Computed values

pyrite-type silicon diphosphide, zinc dissolved at low concentration / r2SCAN (remark: it replaces Si) / ΔH_sol at saturation 1.41 eV / change in volume on solute incorporation 5.1 Å³ per solute atom
(110) HfAu₂ surface in I4/mmm, HfAu₂-terminated, with HfAu₂ beneath / r2SCAN / WF 4.50 eV
ScRu2Al in P4/mmm, (001) surface, ending in half a plane of Ru over ScAl / r2SCAN / WF 4.23 eV
V2O3(SeO4)2 in C2/c, C on O's site, site 8f at 0.24 0.15 0.28, in equilibrium with the phases into which the crystal would decompose / r2SCAN with HSE06 band edges (remark: further charges may be stable) / defect formation energy at the valence band maximum (q = +3) -2.07 eV / defect formation energy at the valence band maximum (q = +2) -1.06 eV / defect formation energy at the valence band maximum (q = +1) 1.40 eV
silver(I) permanganate (AgMnO₄) in P2₁/c, silver vacancy (V_Ag), μ_i fixed by the host's decomposition phases / r2SCAN with HSE06 band edges / defect formation energy at the valence band maximum (q = 0) 2.00 eV / defect formation energy at the valence band maximum (q = -1) 2.18 eV
zirconium oxide (ZrO₂) in P4₂/nmc, Siᵢ diffusion, tetragonal, charge state +4 / r2SCAN (remark: The lowest form's or the saddle's largest moves, in the smaller cell and then in HSE06, add up to over 0.8 Å, so HSE06's value is less sure) / E_mig for 3D diffusion 2.45 eV
(011) MnRhGe surface in Ima2, terminated by half a plane of Mn, with Mn and Mn beneath and, on the other side, terminated by half a plane of Mn, with 2 Ge beneath / r2SCAN / average surface energy of the two slab faces 1.75 J m-2 / mean tensile surface stress averaged over in-plane directions 1.8 N/m
C₁₈H₁₂Lu₂O₁₄ in P-1, nitrogen substituting for oxygen (N_O), Wyckoff 2i, x = 0.03, y = 0.54, z = 0.62, at equilibrium with the decomposition phases / r2SCAN+rVV10 with HSE06 band edges / defect formation energy at the valence band maximum (q = 0) 3.19 eV / defect formation energy at the valence band maximum (q = -1) 5.93 eV
(102) CdBeTe₂ surface in I-42d, Te-terminated, with Cd₂Be₂Te₂ beneath / r2SCAN+rVV10 / calculated surface electronic gap 2.30 eV
Y₅GeSn₃ in Cmce, randomly substituted solid solution / r2SCAN (remark: The cell didn't keep the structure that is given, since it was strained by 4%, so its values are those of a distorted form) / mixing enthalpy 13.7 meV atom⁻¹ / regular-solution interaction parameter 0.164 eV per shared site / calculated density 5.87 g/cm3 / relative excess volume V^E/V_Vegard 0.0 %
(100) Ag₇PS₆ surface in P2₁3, terminated by AgS (out of Ag₂S), with Ag (out of Ag₂S), Ag, Ag, 4 S, Ag, S, Ag, Ag, 2 P, Ag, Ag, S, Ag, 4 S, Ag, Ag, Ag₂S and Ag₂S beneath / r2SCAN / shift of the outer Ag atoms toward the vacuum, relative to the slab midplane -0.57 Å / shift of the outer S atoms toward the vacuum, relative to the slab midplane 0.12 Å
disodium tetrasulfide (NaS₂) in I-42d, phosphorus substituting for sulfur (P_S), lattice site 16e (0.12, 0.65, 0.65), growth environment where the defect forms most readily / r2SCAN with HSE06 band edges / defect formation energy at the valence band maximum (q = +1) 1.59 eV / defect formation energy at the valence band maximum (q = 0) 1.94 eV / defect formation energy at the valence band maximum (q = -1) 3.58 eV